DFT results

Task: estimate the RPBE result for the (02-21) Ir3S8 surface (space group R-3).
Answer: adsorption energy of OH by RPBE 0.67 eV